ordered Mg$_{0.5}$Zn$_{0.5}$O [R3m], +2% biaxial strain in the (0001) plane, other dimensions held by GLLB-SC (remark: doubtful) => hole effective mass (harmonic mean over directions) 0.898 m0
AgS$_{2}$Y [P2/m] by PET-OMAD-S (machine-learned potential) (remark: without LO-TO splitting) => highest Γ-point phonon frequency 310 cm-1
InLuSe$_{2}$ [R3m], +1% biaxial strain in the (0001) plane, other dimensions held by r²SCAN (remark: without LO-TO splitting) => highest Γ-point phonon frequency 166 cm-1
HfNi$_{4}$ScSi$_{4}$ [Cmmm] by PET-OMAD-S (machine-learned potential) => Voigt–Reuss–Hill shear modulus 63.84 GPa, VRH Young's modulus 169.3 GPa, largest normal-mode wavenumber at the simulation cell's Brillouin-zone center 501.1 cm-1, alloy formation enthalpy from the I4/mmm parent compounds ScNi$_{2}$Si$_{2}$ and HfNi$_{2}$Si$_{2}$ -2.340 meV per atom, Hill-averaged Poisson ratio 0.326, polycrystalline longitudinal sound velocity 5.914 km s⁻¹
Al$_{2}$In$_{2}$N$_{3}$P [Cm], +1% uniaxial strain along [001] by r²SCAN => atomic volume 15.2 A^3/atom
BiInO$_{4}$ [P2/c], +3% biaxial strain in the (001) plane by r²SCAN => lowest Γ-point phonon frequency excluding acoustic modes (imaginary reported as negative) 104.8 cm-1
Nb$_{5}$Pb [Cmmm] by r²SCAN => atomic volume 18.9 A^3/atom
AlB2-type niobium diboride, +1.6% biaxial strain in the (10-10) plane by GGA-PBEsol => electronic density of states near the Fermi level (within about 0.2 eV) 0.348 states/eV per atom, mean magnitude of the group velocity on the Fermi surface 8.086 10⁵ m/s, energy relative to the unstrained structure 8.469 meV per atom, average in-plane stress (tensile positive) 10.02 GPa
CuNbPdRu [Pmmm], on the lattice of NbRuNiCu by r²SCAN => calculated E$_{gap}$ 0.00 eV
Mg3ZnO4 [R-3m] by LDA => hole effective mass (harmonic mean over directions) 1.157 m0
InAl3P3Sb [Pmm2], +3% biaxial strain in the (001) plane by r2SCAN-L => energy relative to the unstrained structure 13.11 meV per atom, average in-plane stress (tensile positive) 3.003 GPa
As$_{2}$Ba$_{4}$BrH [R$\bar{3}$m], +1.5% biaxial strain in the (0001) plane by r²SCAN => atomic volume 35.6 A^3/atom
CrGe2 [P6222] by HSE => atomic volume 13.4 A^3/atom
calcia [F$\bar{4}$3m] by GGA-PBEsol => mean κ$_{lat}$ (T = 300 K) 45.84 W/(m·K), isotropic average of the lattice thermal conductivity tensor at room temperature in the absence of isotopic disorder 47.20 W/(m·K) [experiment: CaO (Fm-3m): thermal conductivity 13.9 W/(m K) (ceramic, pore-free)]
bismuth trioxide [R3m] by HSEsol => calculated E$_{gap}$ 3.22 eV [experiment: Bi2O3 (phase not stated): band gap 2.8 eV (n-type electrode)]
LaAu4Ag2 [I4/mmm] by r2SCAN+SOC => formation enthalpy -0.48 eV per atom
Mo$_{2}$NbTi [Imm2] by GGA-PBEsol => bulk elastic modulus 206 GPa
B$_{4}$W$_{3}$Zr [Pmm2] by GGA-PBEsol => formation enthalpy -0.54 eV per atom
ordered NaAuBaTe$_{1.5}$Se$_{0.5}$ [P1] by GGA-PBEsol => formation enthalpy -1.02 eV per atom
ordered Mg$_{0.25}$Hg$_{0.25}$Zn$_{0.25}$Cd$_{0.25}$Te [Cm], -1% biaxial strain in the (010) plane by r2SCAN+D4+SOC => calculated E$_{gap}$ 0.82 eV
AsClSe [P6$_{3}$mc] by GAM => electron effective mass m* 0.31 m0
Tl4Cu3AgS4 [I-42m] by WC (remark: doubtful: it includes the strain energy of another functional's geometry) => alloy formation enthalpy from the P4/nmm parent compounds TlCuS and TlAgS 16.38 meV per atom
AgGaGeSeS3 [P1] by r²SCAN (remark: without LO-TO splitting) => highest Γ-point phonon frequency 382 cm-1
Cu$_{2}$GaS$_{4}$Tl [I$\bar{4}$] by GGA-PBEsol => bulk elastic modulus 76 GPa